First-principles data

TiSiO4 in C2
functional: rigid-ion Morse (force field)
remark: without LO-TO splitting
highest zone-center phonon: 1031 cm⁻¹

tetragonal Ga<sub>2</sub>InAs<sub>2</sub>Sb in I-4m2, no. 119
functional: PET-OMat-S (machine-learned potential)
remark: without LO-TO splitting
highest zone-center phonon: 226 cm⁻¹

CsCl-type MgAu, +3.6% uniaxial strain along [001], other dimensions held
functional: PBE
remark: without LO-TO splitting
highest zone-center phonon: 174 cm⁻¹

tetragonal bismuth oxyselenide in I4/mmm, no. 139, -2.4% uniaxial strain along [001]
functional: PBEsol+D3(BJ)
remark: without LO-TO splitting
highest zone-center phonon: 467 cm⁻¹